First-principles data

monoclinic MoReS4 in Cm, 2D slab, thickness 1 layer; PBE+D3(BJ); energy of cleavage 0.6 J/m²
orthorhombic PbSn3O4 in Amm2, 2D slab, thickness 1 layer; DFT (LDA); energy of cleavage 0.6 J/m²
orthorhombic Mo2SeTe3 in Pmn21, 2D slab, thickness 1 layer; vdW-DF-C09; energy of cleavage 0.5 J/m²
rhombohedral Sb2S3 in R-3m, 2D slab, thickness 1 layer; PBE+D3(BJ); energy of cleavage 0.4 J/m²
monoclinic Sb4Se3Te3 in Pm, 2D slab, thickness 1 layer; MACE-MPA-0+D3(BJ) (machine-learned potential); energy of cleavage 0.5 J/m²
rhombohedral InTe in R3m, 2D slab, 2-layer stack; vdW-DF-cx; energy of cleavage 0.3 J/m²
1T-TiSSe, 2D slab, thickness 1 layer; DFT-PBEsol (remark: doubtful: it includes the strain energy of another functional's geometry); energy of cleavage 0.1 J/m²
hexagonal TaSe2 in P63/mmc, 2D slab, 2-layer stack; r2SCAN+D3(BJ)-ATM+SOC (remark: doubtful: it includes the strain energy of another functional's geometry); energy of cleavage 0.3 J/m²
monoclinic Bi2Sb2SeTe5 in P2/m, 2D slab, thickness 1 layer; PET-OMat-S+D3(BJ) (machine-learned potential); energy of cleavage 0.4 J/m²
monoclinic In5GaSe6 in Cm, 2D slab, thickness 1 layer; PBE+D3(BJ); energy of cleavage 0.3 J/m²
I-Cu2WS4 in I-42m, 2D slab, 3-layer stack; DFT (LDA); energy of cleavage 0.3 J/m²
monoclinic BiNbS2Se2 in Pm, 2D slab, 3-layer stack; PBE+D3(BJ); energy of cleavage 0.4 J/m²
CdI2-type MgBr2 in P-3m1, sheet, 1 layer; PBE+D3(BJ); energy of cleavage 0.2 J/m²
rhombohedral Sb2Se2Te in R3m, 2D slab, 2-layer stack; PET-OMat-S+D3(BJ) (machine-learned potential); energy of cleavage 0.4 J/m²
rhombohedral GeBiSbTe4 in R3m, 2D slab, 2-layer stack; rVV10; energy of cleavage 0.5 J/m²
trigonal Mg3ICl5 in P31m, 2D slab, thickness 1 layer; DFT (LDA); energy of cleavage 0.1 J/m²